DFT results

At the r2SCAN+rVV10 level, an O atom (in CO; bonded to C; one of 2 alike) of reacted dicobalt hexacarbonyl tert-butylacetylene (split into C10H10Co2O4 (on Rh) and 2 × CO (on Rh)) on bare Rh(111) (coverage 1.01 per nm²) (remark: other products may be lower) shows a bond length O-C of 1.18 Å and a height above the adsorbate-free surface's top heavy atom of 2.6 Å.